In the lab, unstrained ZnO (phase not stated) shows a band gap of 3.4 eV (Zn-excess phosphor). We ran HSE06@PBE on body-centered tetragonal ZnO (+1% biaxial strain parallel to (001)) and found that its calculated energy band gap is 2.4 eV.

When BaAlGeH (P3m1, #156) (at the lattice parameters of SrAlGeH) is calculated with PBE, the calculated energy band gap is 0.7 eV.

When Al<sub>4</sub>PAs<sub>3</sub> (Pmm2, #25) (-2.4% biaxial strain parallel to (001)) is calculated with r²SCANh, the calculated energy band gap is 1.9 eV.

When Al4Se3S (Cm) is calculated with HSE06@PBE, the calculated energy band gap is 1.9 eV.